## sapphire (Al₂O₃), Hf-Hf pair (HfAl–HfAl), charge -2
r²SCAN results
remark: such values missed their lab check, which had only other elements
initial-state Al 2p binding-energy shift from the perfect crystal (one atom 2.4 Å from the defect's centre): -1.54 eV
initial-state Al 2p binding-energy shift from the perfect crystal (one atom 2.8 Å from the defect's centre): -0.58 eV
initial-state Al 2p binding-energy shift from the perfect crystal (one atom 3.8 Å from the defect's centre): -0.66 eV
initial-state Al 2p binding-energy shift from the perfect crystal (one atom 5.6 Å from the defect's centre): -1.08 eV

## La atom inserted into amorphous HfSiO₄, mean over cells' lowest sites
r2SCAN+rVV10 on r2SCAN geometries results
remark: not checked against measurements; a learned potential made the glass; charge or spin leaves the guest in some cells; a charge between them is left out, as it didn't stay on the guest
transition level above valence band (+3/+1): 3.32 eV

## B₂Nb (P6/mmm, #191), interstitial W (Wᵢ) diffusion
PBEsol on r2SCAN geometries results
remark: not checked against measurements; a lower path may be missing
migration barrier (within the (001) plane): 2.13 eV
migration barrier (in all three dimensions): 2.64 eV
solution energy at the highest saddle (against bulk W): 12.77 eV
migration barrier as a true interstitial, never resting on a host atom's site: 1.20 eV

## NbBr₅* → NbBr₄* + Br* step on NbSi₂(101̄2) with Si termination and 6.5 Br per nm² preadsorbed, 1.53 nm² cell
optB88-vdW//rev-vdW-DF2 results
remark: the same calculation in rev-vdW-DF2 missed its lab check on clean surfaces' barriers; the surface itself rearranges; the barrier may be far too high, as the top wasn't joined to the reactant; no saddle, as the path falls straight to the products
energy of the proposed path's top above the adsorbed reactant: 0.48 eV

## w-AlN, Sb at the N position (SbN), charge +3, spin 3/2, about C3v symmetry, nucleus: Sb with 4 Al at 2.54 to 2.55 Å, part of the defect and with the most spin
HSE06 results
remark: the ground state is unsure
net f spin on the atom (in its PAW sphere): 0.002 electrons

## substitutional W on Ru sites at the RuAl(110)/TiN(111) interface (N-terminated TiN), most stable site, one solute atom per 1.64 nm², matched at 13:21 surface cells, rotated by 11.3°, TiN strained by 1.7% and -1.2%
r²SCAN results
remark: an idealized interface, with no sites tried inside the TiN
shortest W-N distance from the solute: 2.03 Å
shortest W-Al distance from the solute: 2.62 Å
Bader charge of the W solute: 0.43 e
Hirshfeld magnetic moment of the W solute: 0.00 μB
Voronoi volume of the W solute: 12.4 Å³

## reaction Al(dmap)I2* → Al(dmap)I* + I* on Al/Ni-terminated NiAl(110), dmap: 1-dimethylamino-2-propoxide
optB88-vdW//rev-vdW-DF2 results
remark: the same calculation in rev-vdW-DF2 missed its lab check; the barrier may be too low, as DFT didn't follow the whole path
energy of the transition state relative to the gas-phase reactant: -1.75 eV

## Ru (Fm3̄m, #225), under a constant hydrostatic tension of 2 GPa, in tension along [111], other stresses relaxed, stress and strain counted from the hydrostatic state
r²SCAN results
transverse strain (along [1-10], at 1% tensile strain): -0.2 %
transverse strain (along [1-10], at 2.5% tensile strain): -0.4 %

## bare Mo(110), C atom (in C8H21N2Si; bonded to 3 H and C; one of 6 alike) of reacted SiH2(NHtBu)2 (split into C8H21N2Si (on Mo) and H (on Mo)), coverage 0.65 per nm²
RPBE ΔSCF on r2SCAN+rVV10 geometries results
remark: not checked against measurements; other products may be lower
core-level C 1s binding-energy shift (relative to C bonded to 3 H and C in gaseous SiH2(NHtBu)2, after adding the adsorbate-free surface's work function): -1.01 eV

## hydroxylated monoclinic HfO₂(1̄11) (2.3 terminal and 2.3 bridging OH per nm²) with OH replaced by Cl at 3.1 per nm², recoil ejection of Hf from the surface, kick along the outward normal to the Hf atom, which has 5 Hf-O and 2 Hf-Cl bonds to the surface and lies 1.83 Å below the highest atom, 1.31 nm² cell at 0 K
r²SCAN results
mean length of its Hf-O bonds to the surface (before the kick): 2.11 Å
mean length of its Hf-Cl bonds to the surface (before the kick): 2.77 Å
Bader charge of the kicked Hf (before the kick): 2.61 e
mean Bader charge of the Cl bonded to it (before the kick): -0.70 e
mean Bader charge of the O bonded to it (before the kick): -1.30 e

## OH-terminated α-cristobalite SiO₂(101) with 4.9 single Si-OH groups per nm², band of the bend of OH bonded to Hf and Si (one mode per cell) at the reacting site before the step O-HfBr3* + H → O-HfBr2* + HBr (earlier: HfBr4 binds at O-H and loses Br as HBr), 1.6 nm² cell
rev-vdW-DF2 results
remark: not checked against measurements
infrared intensity (per cell, field normal to the surface): 100 km/mol

## surface step Cu(acac)2* → Cu(acac)* + acac* on a θ-CuAl₂(001) slab with Al termination carrying 5.5 preadsorbed C₂H₅ per nm², 1.83 nm² cell, acac: acetylacetonate
harmonic transition-state theory on RPBE//rev-vdW-DF2 results
remark: the surface itself rearranges; the layer rearranges into a higher form than its reference, and a lower one may exist; an adsorbed state may be short-lived; it may split as it lands; may be too fast, as any rise to the separated fragments isn't counted; the reactant is unbound in this method, so this means little
log10 of the forward rate constant in s⁻¹ (200 °C): 13.0
log10 of the forward rate constant in s⁻¹ (300 °C): 13.1
log10 of the forward rate constant in s⁻¹ (400 °C): 13.1

## amorphous In-Ga-Zn oxide (In:Ga:Zn = 1:2:1), Ga atom (bonded to 4 O at 1.83 to 1.96 Å), defect-free, quenched sample 8
r2SCAN with semicore states results
remark: such values missed their lab check; a learned potential made the glass
quadrupole coupling C_Q of ⁷¹Ga: -16.6 MHz

## anatase O₂Ti, Y at the Ti position (YTi), charge 0, spin 1/2, about C2v symmetry, nucleus: Y with 6 O at 2.12 to 2.33 Å, part of the defect, 2.33 Å from the atom with the most spin
HSE06 results
remark: a lower, rearranged state exists; the isotropic part lacks core polarization
principal ⁸⁹Y hyperfine value (smallest in size): 3.62 MHz
principal ⁸⁹Y hyperfine value (middle in size): 4.88 MHz
principal ⁸⁹Y hyperfine value (largest in size): 5.51 MHz

## bilayer of GaSe-type GaInSe2 (Se-In-Ga-Se from the bottom) on ZrSe2 in AbC BaaB stacking, sites lettered from the bottom, anions in capitals, strained to a common lattice
HSE06-D3(BJ) on r2SCAN+rVV10 geometries results
remark: not checked against measurements
electrostatic potential step (vacuum above minus below): 255.5 mV

## Si(001)-2×1 surface without adsorbates, band of the antisymmetric deformation of GeH3 bonded to Ge (2 modes per cell) at the reacting site after the step GeH4(g) → GeH3* + H* (at neighbouring atoms of two dimers in one row (bare Si and bare Ge)), 2.4 nm² cell
r2SCAN+rVV10 results
remark: not checked against measurements; the product may have lower forms
infrared intensity (per cell, field normal to the surface): 0.9 km/mol